Calculated properties

| Compound | Space group | Theory | Result |
|---|---|---|---|
| orthorhombic Si₂N₃H | Cmc2₁, no. 36 | DFT-r2SCAN | electric field gradient Vzz at Si -1.37 ×10²¹ V/m²; EFG asymmetry parameter η at the Si site 0.63; electric field gradient Vzz at H 3.58 ×10²¹ V/m²; EFG asymmetry parameter η at the H site 0.14; magnitude of the H quadrupole coupling constant 0.247 MHz; max. NQR freq. (H) 0.194 MHz |
| trigonal Ba₃In₂Ga₂Ge₄ | P-3m1, no. 164 | DFT-r2SCAN | nearest-neighbour Ga–Ge distance 2.59 angstrom; nearest-neighbour In–Ge distance 2.69 angstrom; nearest-neighbour Ba–Ge distance 3.32 angstrom; nearest-neighbour Ba–Ga distance 3.47 angstrom |
| orthorhombic ScPt₂Sn | Cmcm, no. 63 | DFT-r2SCAN | unscreened plasma frequency 3.97 eV; root-mean-square Fermi velocity 6.02 ×10⁵ m/s; product of electrical resistivity ρ and carrier mean free path λ 20.2 ×10⁻¹⁶ Ω m²; smallest principal plasma frequency 2.97 eV; largest intraband plasma frequency 4.82 eV; ρ × λ (best axis) 13.2 ×10⁻¹⁶ Ω m² |
| tetragonal HfCd | P4/nmm, no. 129 | DFT-r2SCAN | elastic stiffness C11 179 GPa; elastic stiffness C12 27.4 GPa; elastic stiffness C13 69.8 GPa; elastic stiffness C33 107 GPa; elastic stiffness C44 57.6 GPa; elastic stiffness C66 15.7 GPa |
| rhombohedral CsNa₂SbBr₆ | R3, no. 146 | r2SCAN+rVV10 | in-plane electron effective mass m*ab 8.5 mₑ; electron effective mass along [001] 31 mₑ |
| FeU2S5 | C2/c | r2SCAN shifted to the HSE06 gap | RI (long-wavelength limit) 3.16; ε∞ 9.96; index of refraction n for 589 nm light 4.00; zero-frequency electronic birefringence Δn(0) 0.374; birefringence value (Δn) at λ = 589 nm 0.868; E_onset (direct absorption, α = 1/μm) 1.85 eV |
| MgSn2Sb2 | Cmc21 | r2SCAN+rVV10 | bulk modulus K 36 GPa |
| orthorhombic MgCrN₂ | Pna2₁, no. 33 | DFT-r2SCAN | nearest-neighbour Cr–N distance 1.84 angstrom; nearest-neighbour Mg–N distance 2.07 angstrom |
| orthorhombic Sc₆ZnIn₅ | Cmmm, no. 65 | DFT-r2SCAN | E_form -0.51 eV atom⁻¹ |
| Sr6Ir(CN2)2N3 | P21212 | DFT-r2SCAN | conduction-band effective mass along a 5.3 mₑ; electron effective mass along [001] 11 mₑ; electron mass parallel to the b-axis 13 mₑ |
| orthorhombic KNaGeO₃ | Pna2₁, no. 33 | DFT-r2SCAN | mean Bader charge on potassium atoms 0.85 e; mean Bader charge on sodium atoms 0.88 e; mean Bader charge on germanium atoms 2.39 e; mean Bader charge on oxygen atoms -1.37 e |
| orthorhombic TiPdPt₄ | Cmmm, no. 65 | DFT-r2SCAN | 3d-projected electron count per Ti site in the occupied bands 2.7; titanium 3d band centre (filled states only, Fermi level at zero) -3.03 eV; 4d-projected electron count per Pd site in the occupied bands 9.2; palladium 4d band centre (filled states only, Fermi level at zero) -3.55 eV; 5d-projected electron count per Pt site in the occupied bands 9.0; platinum 5d band centre (filled states only, Fermi level at zero) -3.49 eV |